Computed values

According to r2SCAN+rVV10, interstitial Mg in cristobalite-like GeSe2 (space group I-42d) (remark: this charge state isn't settled) has a distance from the Mg atom to its nearest neighbour, Se (charge -2) of 2.56 Å.